DFT results

Compound  Space group  System  Theory  Result
InCdSbS  Cm, #8  -  HISS+SOC  volume per atom 30 Å^3/atom
ullmannite-type BiIrSe  -  -  HSE06  volume per atom 21 Å^3/atom
SiGe  P-3m1, #164  +0.75% biaxial strain in the (0001) plane  HSE06  theoretical lowest direct bandgap 0.699 eV; total energy per atom referenced to zero strain 1.356 meV/atom; average of the two in-plane principal stresses (tension taken as positive) 1.586 GPa
ZrHfBa2P4  P2/m, #10  -  MACE-MPA-0 (machine-learned potential)  volume per atom 25 Å^3/atom
Mg4Rb2KCsP4  I4mm, #107  +2% biaxial strain in the (100) plane  r2SCAN  lowest zone-centre optic mode frequency (negative when imaginary) 58.33 cm⁻¹; ⟨ε∞⟩ 5.518; polarization-averaged long-wavelength refractive index 2.349
MgCaSi3  Pmn21, #31  -  PET-MAD-S 1.6 (machine-learned potential)  lowest zone-centre optic mode frequency (negative when imaginary) 68.30 cm⁻¹
Ga2LuYTe6  Cm, #8  -  r²SCAN+D3(BJ)  volume per atom 33 Å^3/atom
SiGeO4  I41md  -  PBEsol  volume per atom 9 Å^3/atom
Hf3S2Se2Te2  P3m1, #156  -  r²SCAN+rVV10  lowest zone-centre optic mode frequency (negative when imaginary) 16.68 cm⁻¹
ZnCaAsCl  R-3m, #166  -  LDA  ΔHf -1.5 eV/atom
LaLu3N2Se2F2  Cm  -0.5% biaxial strain in the (010) plane  PBEsol  εs 15
ZrYSb  P4/nmm, #129  -  r²SCAN+SOC  ΔHf -1.0 eV/atom
BeCsBrCl2  Cc, #9  +1.2% uniaxial strain along [100]  PBEsol  εs 5
ScRuNiAl  F-43m  -  BLYP  lowest zone-centre optic mode frequency (negative when imaginary) 166.6 cm⁻¹
In5N4  R-3m, #166  on the lattice of Sc5N4  LDA  N(E) within ~0.2 eV of EF 0.068 states/eV per atom
ZnPdSr2  R3m, #160  -  r²SCAN+SOC  volume per atom 33 Å^3/atom